First-principles data

* β-Si3N4, complex formed by a B-on-Si substitution and a Si-on-N antisite, defect charge +2, C1 point symmetry: r²SCAN mean distance from B to 2 N neighbours (for the defect's B) 1.452 Å, net spin moment 0 μB